Ba2NbN3 (space group C2/c) / r2SCAN meta-GGA / me* (⊥ bc): 0.67 mₑ / electron effective mass along the c axis: 1.1 mₑ / electron mass parallel to the b-axis: 1.3 mₑ
NaTlCuBr3 (space group P21/m) / r2SCAN+rVV10 / electron mass parallel to the b-axis: 0.42 mₑ / electron effective mass at 3° from the normal to the ab plane: 0.45 mₑ / electron effective mass me* at 3° from a: 1.7 mₑ
Ba3Cu2Fe2O5Se2 (space group I4/mmm) / r2SCAN meta-GGA / conduction-band effective mass parallel to the ab plane: 13 mₑ
CsYGeI6 (space group P312) / r2SCAN+rVV10 / conduction-band effective mass parallel to the ab plane: 3.4 mₑ / electron effective mass along the c axis: 11 mₑ
CsFeF3 (space group Cmmm) / r2SCAN+U / a-axis electron effective mass: 14 mₑ
C12H8CoCuN8O4 (space group C2/c) / r2SCAN+rVV10 / electron effective mass along a direction 7° from [001]: 9.7 mₑ
Ba3LaBiS6 (space group R-3c) / r2SCAN+rVV10 / conduction-band effective mass parallel to the ab plane: 1.5 mₑ / electron effective mass along the c axis: 1.4 mₑ
FrY2CuS4 (space group Cmcm) / r2SCAN meta-GGA / a-axis electron effective mass: 0.32 mₑ / electron mass parallel to the b-axis: 1.1 mₑ / electron effective mass along the c axis: 1.7 mₑ
Mg6ZnVO8 (space group P4/mmm) / r2SCAN+U / conduction-band effective mass parallel to the ab plane: 0.37 mₑ / electron effective mass along the c axis: 0.41 mₑ
Tl2PdF4 (space group C2/m) / r2SCAN meta-GGA / electron mass parallel to the b-axis: 1.8 mₑ / electron effective mass along a direction 9° from [001]: 2.5 mₑ / electron effective mass at 9° from the normal to the bc plane: 32 mₑ
EuB2O4 (space group Pbcn) / r2SCAN meta-GGA / electron effective mass along the c axis: 0.39 mₑ / electron mass parallel to the b-axis: 0.57 mₑ / a-axis electron effective mass: 0.60 mₑ
Rb2SrPa2O7 (space group I4/mmm) / r2SCAN meta-GGA / conduction-band effective mass parallel to the ab plane: 14 mₑ
CrCoGe (space group Pnma) / r2SCAN meta-GGA / electron effective mass along the c axis: 2.6 mₑ / electron mass parallel to the b-axis: 3.3 mₑ / a-axis electron effective mass: 7.6 mₑ
Sr6Se5 (space group C2/m) / r2SCAN+rVV10 / electron effective mass at 13° from [10−1]: 0.54 mₑ / electron effective mass at 13° from [101]: 0.56 mₑ / electron mass parallel to the b-axis: 0.59 mₑ
K3Ca2BiO6 (space group C2/m) / r2SCAN meta-GGA / electron effective mass me* at 7° from a: 0.57 mₑ / electron mass parallel to the b-axis: 0.62 mₑ / electron effective mass at 7° from the normal to the ab plane: 0.74 mₑ
ordered Cs0.5Li0.5FeCl3 (space group P1) / r2SCAN+U+rVV10 / a-axis electron effective mass: 18 mₑ
Mg3Mn2O8 (space group Cmce) / r2SCAN+U / electron mass parallel to the b-axis: 1.3 mₑ / electron effective mass along the c axis: 18 mₑ / a-axis electron effective mass: 18 mₑ
Eu2H3Br (space group P-3m1) / r2SCAN meta-GGA / conduction-band effective mass parallel to the ab plane: 0.63 mₑ / electron effective mass along the c axis: 0.53 mₑ
C10H16N6O4S (space group P-1) / r2SCAN+rVV10 / electron effective mass at 16° from [1−10]: 8.6 mₑ / electron effective mass at 14° from [110]: 16 mₑ / electron effective mass along a direction 4° from [001]: 44 mₑ
Bi3FeO7 (space group P21) / r2SCAN+U / electron effective mass at 7° from the normal to the bc plane: 0.97 mₑ / electron mass parallel to the b-axis: 2.0 mₑ / electron effective mass along a direction 7° from [001]: 2.6 mₑ
RbNaScCl5 (space group C2/c) / r2SCAN+rVV10 / electron effective mass along the c axis: 1.3 mₑ / me* (⊥ bc): 15 mₑ
SrThNb2O8 (space group I-4) / r2SCAN meta-GGA / conduction-band effective mass parallel to the ab plane: 3.3 mₑ / electron effective mass along the c axis: 11 mₑ
Ca2CeF8 (space group C2/m) / r2SCAN meta-GGA / electron mass parallel to the b-axis: 5.4 mₑ
Cs2Cu2ZrS4 (space group C222) / r2SCAN+rVV10 / a-axis electron effective mass: 0.44 mₑ / electron effective mass along the c axis: 0.58 mₑ / electron mass parallel to the b-axis: 1.2 mₑ
Ca5MgCl12 (space group C2/m) / r2SCAN+rVV10 / a-axis electron effective mass: 0.96 mₑ / electron mass parallel to the b-axis: 0.97 mₑ / effective electron mass along c*: 7.3 mₑ
RbTl2MgF5 (space group Immm) / r2SCAN meta-GGA / a-axis electron effective mass: 0.43 mₑ / electron mass parallel to the b-axis: 0.64 mₑ / electron effective mass along the c axis: 1.8 mₑ
CsRuTeO6 (space group Imma) / r2SCAN meta-GGA / electron effective mass along the c axis: 2.0 mₑ / a-axis electron effective mass: 2.9 mₑ / electron mass parallel to the b-axis: 3.4 mₑ
Mg2GaCrN4 (space group Pmn21) / r2SCAN meta-GGA / a-axis electron effective mass: 2.2 mₑ / electron effective mass along the c axis: 2.3 mₑ / electron mass parallel to the b-axis: 8.5 mₑ
LiPr2OsO6 (space group P21/c) / r2SCAN meta-GGA / electron effective mass at 19° from the normal to the ab plane: 2.0 mₑ / electron mass parallel to the b-axis: 3.8 mₑ / electron effective mass me* at 19° from a: 4.7 mₑ
PbPdF5 (space group C2/c) / r2SCAN meta-GGA / electron effective mass along the c axis: 0.46 mₑ / me* (⊥ bc): 35 mₑ
C2S2Cl4 (space group P21/c) / r2SCAN+rVV10 / me* (⊥ bc): 3.5 mₑ / electron effective mass along the c axis: 4.0 mₑ / electron mass parallel to the b-axis: 5.2 mₑ
Li3Cr2TiO6 (space group P-1) / r2SCAN+U / a-axis electron effective mass: 0.99 mₑ / electron mass parallel to the b-axis: 2.7 mₑ